Task: estimate the rVV10 result for C$_{18}$H$_{14}$O$_2$Se$_2$ (P-1).
Answer: average volume per atom 10.6 Å3/atom

Task: estimate the r²SCAN result for β-silver gallium oxide ((100) plane strained biaxially by +1%).
Answer: theoretical E$_g$^dir 0.737 eV
Experiment gives unstrained AgGaO2 (β, cristobalite structure, Pna21) a band gap of 2.18 eV.

Q: What does HISS+SOC give for ZrMo$_2$Se$_4$Te$_2$ (Cm) ((010) plane strained biaxially by +3%)?
A: The theoretical band gap is 0.00 eV.

Q: What does r²SCAN give for α-cadmium diphosphide (biaxially strained by +2% in the (100) plane, cell otherwise fixed)?
A: The theoretical band gap is 1.64 eV.
Experiment gives unstrained CdP2 (phase not stated) a band gap of 2.02 eV.

Task: estimate the DFT-LDA result for TlAuSe (P4/nmm).
Answer: ΔH$_f$ -0.05 eV atom⁻¹

Q: What does PET-OMat-S (machine-learned potential) give for TiCu4Al3 (P4/mmm) (remark: doubtful: it relaxed to a cell whose proportions differ from the given one's by over 8%)?
A: The average volume per atom is 13.6 Å3/atom.

Task: estimate the GGA-PBEsol result for YPt$_3$B$_2$ (P6/mmm).
Answer: ΔH$_f$ -0.61 eV atom⁻¹

Q: What does PET-OMAD-S (machine-learned potential) give for Hg3ZnS4 (Amm2)?
A: The average volume per atom is 23.7 Å3/atom.

Task: estimate the GGA-PBEsol result for TaNb$_2$Ni$_2$Al$_7$ (Cm) (uniaxial strain ∥ [010]: +1.5%).
Answer: average volume per atom 15.0 Å3/atom

Q: What does rev-vdW-DF2 give for H$_3$Se$_2$ (P1) (under an applied pressure of 3 GPa)?
A: The m$_h$* (harmonic average over directions) is 0.781 m₀.

Q: What does MS0 give for Y$_3$Hg$_4$Al$_2$ (C2/m) (remark: doubtful: it includes the strain energy of another functional's geometry)?
A: The ΔH$_f$ is -0.69 eV atom⁻¹.

Task: estimate the GGA-PBEsol result for K$_2$CaTiSe$_4$ (P2/m).
Answer: ΔH$_f$ -1.36 eV atom⁻¹

Task: estimate the SCAN result for Au$_2$ZnSiS$_4$ (Pc) (remark: doubtful: it includes the strain energy of another functional's geometry).
Answer: ΔH$_f$ -0.50 eV atom⁻¹

Q: What does r2SCAN+D3(BJ) give for YLu$_3$Cu$_4$C$_4$ (Pmm2)?
A: The average volume per atom is 14.8 Å3/atom.

Q: What does DFT-LDA give for BaAu2VSe4 (I222) (spins ferromagnetic) (remark: doubtful: it includes the strain energy of another functional's geometry)?
A: The ΔH$_f$ is -0.66 eV atom⁻¹.

Q: What does r²SCAN give for pseudobrookite-type Sc$_2$TiO$_5$ (biaxially strained by +2.4% in the (001) plane, cell otherwise fixed) (remark: doubtful)?
A: The m$_h$* (harmonic average over directions) is 1.487 m₀.